Calculated properties

We ran PBEsol on r2SCAN geometries on Ag on the Ru site (Ag_Ru) in tetragonal Ru2Al3 [I4/mmm, #139] (remark: not checked against measurements) and found that its solution energy (against bulk Ag and bulk Ru) is 1.27 eV.